When C12H12N2S2 (space group P-1) is calculated with HSE06+D3, the density is 1.410 g cm⁻³, the average nearest-neighbor distance is 1.189 angstrom, the unit cell dimension a is 6.750 angstrom, the lattice constant b is 7.438 angstrom, the c-axis length is 7.378 angstrom and the first-shell ⟨d⟩ at the S site is 1.754 angstrom.
When HfPtSe2Te2 (space group C2/m, no. 12) is calculated with MS0, the mean density of states in a window of roughly ±0.2 eV centred on E_F is 0.214 states/eV per atom.
When Cu7In intermetallic (space group Fm-3m, no. 225) is calculated with r2SCAN meta-GGA, the mean density of states in a window of roughly ±0.2 eV centred on E_F is 0.229 states/eV per atom.
We ran DFT (PBEsol) on PbSn2ZnTe4 (space group P4mm) (at 8 GPa) and found that its cell volume per atom is 26 Å³/atom.
When Hf2ZrTi3Ge2Si (space group Amm2, no. 38) is calculated with DFT (PBEsol), the cell volume per atom is 17 Å³/atom.
We ran r2SCAN meta-GGA on hafnium vanadium nitride (HfV2N) (space group Cmmm, no. 65) and found that its enthalpy of formation is -0.9 eV per atom.
When Ti3SiO (space group Cmcm, no. 63) is calculated with r2SCAN meta-GGA, the enthalpy of formation is -1.6 eV per atom.
When Cr3Pt5 intermetallic (space group P4/mmm, no. 123) is calculated with HSE06 hybrid DFT, the net magnetization is 1.3 μB/atom.
We ran DFT-LDA on In4CaBi2 intermetallic (space group C2/m, no. 12) and found that its mean density of states in a window of roughly ±0.2 eV centred on E_F is 0.529 states/eV per atom.
When Hf2Ga2C (space group R-3m) is calculated with r2SCAN meta-GGA, the lowest zone-center optical phonon frequency (negative if imaginary) is 76.30 cm⁻¹.
We ran HSE06 hybrid DFT on Be2PN3 (space group Cmc2_1, no. 36) and found that its theoretical energy band gap is 6.4 eV.
We ran r2SCAN+D3(BJ) on Ta2SiSeTe (space group P3m1) (+1% uniaxial strain along [1-100]) and found that its strain averaged over the two transverse directions is -0.231 %.
When Mg2Si2SbPAs2 (space group C2, no. 5) is calculated with HSE06 hybrid DFT, the theoretical E_g (direct) is 1.566 eV.
When monoclinic yttrium oxide (space group C2/m, no. 12) (at p = 20 GPa) is calculated with MS1 (remark: doubtful), the electron effective mass m* is 1.35 m0.
We ran PET-OMat-S (machine-learned potential) on TiTa4Re5 intermetallic (space group P4/mmm, no. 123) and found that its C44 is 118.3 GPa, its ν (Hill average) is 0.289, its speed of sound (longitudinal, polycrystalline) is 5.004 km s⁻¹, its transverse acoustic velocity v_T in polycrystalline form is 2.725 km s⁻¹ and its Debye temperature Θ_D from the average sound velocity is 357.4 K.
We ran DFT (PBEsol) on indium scandium gallium nitride (In2Sc3Ga2N7) (space group I4mm, no. 107) (at the lattice parameters of Y2Sc3Ga2N7) (remark: doubtful: the gap is so narrow that the bands may be crossed or inverted) and found that its theoretical E_g (direct) is 0.350 eV.
We ran HSE06+D3 on CuAs2O6 (space group P-1, no. 2) (under uniaxial strain of -2.4% in the [010] direction) and found that its theoretical energy band gap is 3.9 eV.
We ran HSE06 hybrid DFT on YPd (space group Cmcm) and found that its transverse acoustic velocity v_T in polycrystalline form is 1.970 km s⁻¹ and its Debye temperature Θ_D from the average sound velocity is 233.7 K.
We ran r2SCAN meta-GGA on BaAu (space group Pnma) (+0.75% uniaxial strain along [010]) and found that its mean density of states in a window of roughly ±0.2 eV centred on E_F is 0.631 states/eV per atom, its strain energy E_s is 0.128 meV atom⁻¹ and its uniaxial stress (+ tensile, − compressive) is 0.147 GPa.
We ran DFT (PBEsol) on tantalum selenide (Ta5Se4) (space group I4/m, no. 87) and found that its bulk modulus B is 146 GPa.
When RbNiO6I (space group P312, no. 149) (at the lattice parameters of KNiO6I) is calculated with DFT (PBEsol), the theoretical E_g (direct) is 1.272 eV.
We ran DFT (PBEsol) on a two-dimensional crystal of InSe (indium monoselenide) (uniaxial strain of +1.6% parallel to the shortest primitive vector) (remark: doubtful) and found that its hole effective mass m_h* harmonically averaged over directions is 4.348 m0.
When niobium tantalum carbide (NbTa3C2) (space group C2/m, no. 12) is calculated with r2SCAN meta-GGA, the minimum distance from Nb to its nearest neighbors is 2.195 angstrom and the maximum first-shell bond length around niobium is 2.195 angstrom.
When LaRh2Ga2 intermetallic (space group P4/nmm, no. 129) is calculated with r2SCAN+rVV10, the enthalpy of formation is -0.9 eV per atom.